Computed values

With r²SCAN+rVV10, we obtain for the reaction Ru(EtCp)2 → C14H17Ru* + H* (by C-H scission; Ru(EtCp)2 = bis(ethylcyclopentadienyl)ruthenium) at a full inhibitor layer of CF3C2H4SH (bound by CF3C2H4SH → C3H4SF3* + ½ H2; 5.7 per nm²), less one molecule per cell, on bare Ru(0001) surface (cell footprint 1.57 nm²) (remark: not checked against measurements; the reference layer relaxed to a lower form) an apparent activation energy relative to the separated reactants of 0.94 eV, a reaction barrier from the adsorbed state of 1.73 eV, a ΔE$_{TS}$, inhibited minus uninhibited surface, each at its best site of 3.23 eV and a ΔE$_{rxn}$ (separated reactants → adsorbed products) of 0.50 eV.